Simulation summary

SnSrS2 (#11), (100) face, 12.6 Å thick
functional: r²SCAN+D3(BJ)-ATM
calculated direct band gap: 1.413 eV